Calculated properties

V_O–F complex near the a-SiO2/a-InGaZnO4 interface, model 2, a-InGaZnO4 side of interface 1, d = 1.2 Å / HISS (remark: one site in one model; the defect moves or rebonds away from this site; a nearby site is lower; a lower structure may be missing; not checked against measurements) / reaction energy for defect passivation using F2 molecules as source or sink of atoms, Fermi level at the middle of the amorphous InGaZnO4 band gap (exothermic negative): -2.95 eV / DFT reaction energy of HF passivation with 1/2 H2 by-product, EF at mid-gap in amorphous InGaZnO4 (negative values exothermic): 0.09 eV
substitutional carbon (C_O) with additional fluorine near the a-Al2O3/a-InGaZnO4 heterointerface, a-InGaZnO4 side of interface 1, d = 2.8 Å / DFT-r2SCAN (remark: one site in one model; includes a wider rearrangement of the stack; an unsure charge correction; not checked against measurements) / reaction energy for defect passivation using F2 molecules as source or sink of atoms, Fermi level at the middle of the amorphous InGaZnO4 band gap (exothermic negative): -3.52 eV / DFT reaction energy of HF passivation with 1/2 H2 by-product, EF at mid-gap in amorphous InGaZnO4 (negative values exothermic): -0.70 eV
Si dangling bond (backed by three O) with added F near the interface of SiO2 on Si(110), a-SiO2 side of interface 2, d = 4.3 Å / DFT-r2SCAN (remark: one site in one model; the site was built around H, so may be tight; a lower structure may be missing; not checked against measurements) / passivation energy relative to F2 molecules (negative if exothermic) with the Fermi level at Si midgap: -6.02 eV / reaction energy for passivation by HF with release of 1/2 H2 (EF at Si mid-gap, negative = exothermic): -3.21 eV